DFT-r2SCAN run on monoclinic InTl2N3O6 (space group C2, No. 5) finished: average nearest-neighbor distance around Tl (CN = 10) = 3.054 Å, average nearest-neighbor distance around In (CN = 10) = 3.050 Å